First-principles data

* corundum-type Ti2O3 (space group R-3c): HSE06 largest atomic moment 0.59 μB, magnetisation 0.00 T
* Ba1 Cu1 Te3 Y1 (space group Cmcm, #63): r²SCAN formation energy -1.48 eV/atom
* B12 C2 Zn1 (space group Imma, #74), (010) surface plane: r²SCAN surface energy 1.83 J/m2
* CaNdAlO4 (space group Cmmm): HSE06 (remark: 4f levels left out) computed least direct gap 4.71 eV
* Al2 Ga1 Ge1 Ir4 Rb1 (space group P4/nmm, #129): r2SCAN+rVV10 density 11.11 g/cm³, cohesive energy 5.71 eV/atom, states at Fermi level 0.237 per eV per atom
* As1 K7 S2 (space group Cmcm, #63): an optimally tuned hybrid (PBE-based, with a spin-orbit correction) computed excess of the least direct gap over the band gap, by the optimally tuned hybrid 0.03 eV
* Al3Si2 (space group P4132): r²SCAN formation energy 0.26 eV/atom
* Al3 Cr4 O12 Ti1 (space group R3, #146): r²SCAN (remark: the magnetic order is undecided) largest atomic moment 2.40 μB
* Al4Ge3O12 (space group P21212): a search for surface states (r2SCAN) (remark: may differ on a face or cut of like energy) computed part of the gap that surface states fill 0.22 eV, computed reach of filled surface states into the gap 0.21 eV, computed reach of empty surface states into the gap 0.01 eV
* Pd2 Ta1 (space group Immm, #71), (001) surface plane: r²SCAN work function 4.76 eV
* Ir8 K24 O33 (space group Cmm2, #35): r²SCAN (remark: the crystal is unstable) energy to give off O2 0.59 eV per molecule
* Be1 S4 Y2 (space group Pnma, #62): the study of doping limits (r2SCAN, against HSE06's band edges) p-type doping limit above the valence-band top 0.49 eV, n-type doping limit below the conduction-band bottom 0.13 eV
* Be3 Te4 Zn1 (space group P3m1, #156): r²SCAN electronic permittivity by r2SCAN 7.04
* As3 B1 Ga2 (space group Cmc2_1, #36), (110) surface plane: r²SCAN ionization energy 5.37 eV
* La3Sc2Al2BO12 (space group I41/acd): HSE06 volume 12.3 Å³/atom
* Hf12 Si1 Ti35 (space group Amm2, #38): r²SCAN density 7.22 g/cm³, cohesive energy 5.10 eV/atom, states at Fermi level 0.872 per eV per atom
* Ba1 Ga1 Mg4 (space group Pmma, #51), (101) surface plane: r²SCAN surface energy 0.69 J/m2
* Ca6 O26 P6 Sr4 (space group P-3, #147): r²SCAN volume 13.0 Å³/atom
* Ge6 Pt11 (space group C222, #21), neutral platinum vacancy (VPt), Pt-rich regime: r²SCAN formation energy 0.83 eV
* Ge1 Mg38 O40 (space group P2/m, #10): HSE06 net magnetic moment 0.00 μB/atom
* Ba3 O9 Tm4 (space group R32, #155): HSE06 density 7.86 g/cm³, energy above competing phases 3 meV/atom
* Au1 Hg2 (space group P6_3/mmc, #194), (10-13) surface plane: r2SCAN+rVV10 (remark: perhaps lowered by a distortion) surface energy 0.46 J/m2
* Cu3 Ga2 Ni6 Si1 (space group Immm, #71), (123) surface plane: r²SCAN adsorption energy of C by r2SCAN 2.42 eV, adsorption energy of CH3 by r2SCAN 0.34 eV, adsorption energy of C less that of CH3 by r2SCAN 2.07 eV
* Cu1 Li7 O16 Si4 Sr4 (space group P2, #3): r²SCAN formation energy -2.79 eV/atom